{"compound": "ScInGa2O6", "space_group": "Cm", "system": "+1% biaxial strain in the (001) plane", "method": "PBEsol", "remark": "doubtful", "hole mass (harmonic mean over directions) [m_e]": 4.787}
{"compound": "LiYCu4", "space_group": "F-43m", "method": "PBE", "density of states within about 0.2 eV of the Fermi level [states/eV per atom]": 0.630}
{"compound": "Ni₆GeSi₅", "space_group": "Pmm2, #25", "method": "PBEsol", "longest distance from Si to its first shell of neighbours [Å]": 2.710}
{"compound": "Ni₂CaAs₂", "space_group": "I4/mmm, #139", "method": "PBEsol", "volume [Å³/atom]": 16.0}